DFT results

At the PBEsol ΔSCF on r2SCAN+rVV10 geometries level, an F atom (in F5Mo; bonded to Mo; F-Mo 1.81 Å; one of 3 alike) of reacted MoF6 (split into F5Mo (on Hf and O) and F (on Hf)) on fluorinated monoclinic HfO₂(001) surface with 7.6 bridging F atoms per nm² (coverage 0.95 per nm²) (remark: its lab check passed, but had no case like this; one of several forms of this termination; the surface is metastable, as it has a lower form; other products may be lower; less sure, as electrons probably drifted into a level that the hole pulls down) shows a core-level F 1s binding energy (from the vacuum level of the adsorbate-free surface, calibrated to one measured line) of 691.56 eV.